Calculated properties

uncovered (111) face of In2O3 in its bixbyite form, surface In atom (bonded to 5 O, and to F of the adsorbate; 1.2 Å below the adsorbate-free surface's top heavy atom; one of 4 alike) beside reacted MoF6 (split into F5MoO (with O from the slab, on In) and F (on In)), θ = 0.56 nm⁻² / r²SCAN+rVV10 (remark: other products may be lower) / smallest bond length d(In–O) 2.08 Å / longest In–O bond 2.24 Å / indium–fluorine bond distance to the adsorbate 2.31 Å